{"compound": "adsorption structure of XeF2 on bare, non-hydroxylated m-ZrO2(-111)", "system": "coverage 0.75 per nm², reacted: split into Xe (on Zr) and 2 × F (on Zr), 2 Xe-F bonds opened", "method": "ωB97M-V//r²SCAN+rVV10", "remark": "not checked against measurements; other products may be lower", "reactive adsorption energy from the gas (negative if exothermic) [eV]": -3.18}
{"compound": "MoOCl4 adsorbed on bare Ir(111)", "system": "coverage 0.98 per nm², reacted: split into MoOCl3 (on Ir) and Cl (on Ir), 1 Mo-Cl bond opened", "method": "r²SCAN+rVV10", "remark": "this method missed its lab check; other products may be lower", "reactive adsorption energy from the gas (negative if exothermic) [eV]": -3.80}
{"compound": "Si2Cl6 adsorbed on hydroxylated wurtzite ZnO(10-10), with 3.0 terminal OH, 3.0 bridging OH and 3.0 H2O per nm²", "system": "coverage 0.75 per nm², reacted: split into Si2Cl5 (on O) and Cl (unbound), 1 Si-Cl bond opened", "method": "RPBE-D3//r²SCAN+rVV10", "remark": "not checked against measurements; other products may be lower", "reactive adsorption energy from the gas (negative if exothermic) [eV]": -1.70}
{"compound": "HCHO adsorbed on H-terminated Si(100)-(2×1) with one H per dimer atom", "system": "coverage 0.85 per nm², reacted: CH3O (with H from the surface, on Si)", "method": "HSE06-D3//r²SCAN+rVV10", "remark": "not checked against measurements; other products may be lower", "reactive adsorption energy from the gas (negative if exothermic) [eV]": -2.07}
{"compound": "MoO2Cl2 adsorbed on W(110), with half a layer of O in threefold hollows (2×1)", "system": "coverage 0.88 per nm², reacted: split into MoO2Cl (on W) and Cl (on W), 1 Mo-Cl bond opened", "method": "rev-vdW-DF2", "remark": "not checked against measurements; other products may be lower", "reactive adsorption energy from the gas (negative if exothermic) [eV]": -2.33}
{"compound": "NO on CH3-passivated amorphous SiO2 with 4.1 Si-bound CH3 groups per square nanometre", "system": "coverage 0.69 per nm², reacted: CH3NO (with CH3 from the surface, on Si)", "method": "r²SCAN+rVV10", "remark": "not checked against measurements; one small patch, and a learned potential made the glass; other products may be lower", "reactive adsorption energy from the gas (negative if exothermic) [eV]": -0.96}
{"compound": "SiH3(NMe2) adsorbed on bare TiN(111), ending in Ti", "system": "coverage 1.08 per nm², reacted: split into SiC2H6N (on Ti) and 3 × H (on Ti), 2 Si-H and 1 C-H bonds opened", "method": "r²SCAN+rVV10", "remark": "this method missed its lab check; the slab's magnetism is unchecked; the slab's magnetism is probably much exaggerated; other products may be lower", "reactive adsorption energy from the gas (negative if exothermic) [eV]": -6.51}
{"compound": "Mo(NMe2)4 adsorbed on bare RuO2(110)", "system": "coverage 0.85 per nm², reacted: split into MoC6H18N3 (on O and Ru) and C2H6N (on Ru), 1 Mo-N and 1 C-H bonds opened and 1 N-H bond formed", "method": "rev-vdW-DF2", "remark": "the same calculation in r2SCAN+rVV10 missed its lab check; other products may be lower", "reactive adsorption energy from the gas (negative if exothermic) [eV]": -5.58}
{"compound": "Cl2 adsorbed on hydroxylated hexagonal La2O3(0001) with 10.0 OH per nm²", "system": "coverage 0.83 per nm², reacted: split into 2 × Cl (on La), 1 Cl-Cl bond opened", "method": "ωB97M-V//r²SCAN+rVV10", "remark": "not checked against measurements; one of several forms of this termination; the surface is metastable, as it has a lower form; other products may be lower", "reactive adsorption energy from the gas (negative if exothermic) [eV]": -1.95}
{"compound": "H2S adsorbed on bare rutile GeO2(110)", "system": "coverage 0.93 per nm², reacted: split into SH (on Ge) and H (on O), 1 S-H bond opened", "method": "rev-vdW-DF2//r²SCAN+rVV10", "remark": "not checked against measurements; depends on the slab's thickness", "reactive adsorption energy from the gas (negative if exothermic) [eV]": -1.38}
{"compound": "AlEt3 adsorbed on bare α-Al2O3(0001)", "system": "coverage 0.73 per nm², reacted: split into AlC2H5 (on O) and 2 × C2H5 (on Al), 2 Al-C bonds opened", "method": "r²SCAN+rVV10", "remark": "not checked against measurements; counts from the monomer, though the vapour can be largely dimers; other products may be lower", "reactive adsorption energy from the gas (negative if exothermic) [eV]": -4.64}
{"compound": "N2O adsorbed on bare Rh(111)", "system": "coverage 1.01 per nm², reacted: split into N2 (on Rh) and O (on Rh), 1 N-O bond opened", "method": "rev-vdW-DF2", "remark": "the same calculation in r2SCAN+rVV10 missed its lab check; other products may be lower", "reactive adsorption energy from the gas (negative if exothermic) [eV]": -3.11}